DFT results

Mo on Al's site in a stack of amorphous Al2O3 between Mo(110) electrodes with 6.2 more O per nm², 1.9 Å from the electrode's outer plane at interface 1, at a site bonded to 5 O, 8.9×10¹³ per cm² / HSE (remark: one site in one model; includes another atom's leaving its site; includes a wider rearrangement of the stack; a hybrid's energy for a metal is a doubtful reference; not checked against measurements) / formation energy at the electrode's Fermi level (against bcc Mo and fcc Al) 2.51 eV
substitutional O_N in the a-SiO2-based stack between TiN(001) electrodes, O excess 1.7 nm⁻², in the electrode, 4.2 Å from interface 2, coordinated by 6 Ti, 8.6×10¹³ cm⁻² / HSE (remark: one site in one model; not checked against measurements) / defect formation energy at the electrode Fermi level, referenced to O2 and N2 molecules -1.40 eV